First-principles data

Within PET-MAD-S 1.6 (machine-learned potential), K<sub>4</sub>H<sub>3</sub>Br (No. 47) is found to have a volume of 27.1 Å³ per atom.
Ni<sub>2</sub>BaP<sub>2</sub> (No. 139) was studied in optPBE-vdW (remark: without LO-TO splitting), where its top optical phonon equals 313 cm⁻¹.
Within rMS-RPBEl, Al<sub>5</sub>Sb<sub>3</sub>Te<sub>3</sub> (No. 25) is found to have a volume of 32.1 Å³ per atom.
ordered Cd<sub>0.5</sub>Zn<sub>0.5</sub>S<sub>0.25</sub>Te<sub>0.5</sub>Se<sub>0.25</sub> (No. 6) was studied in r²SCAN, where its mean electron mass equals 0.12 electron masses.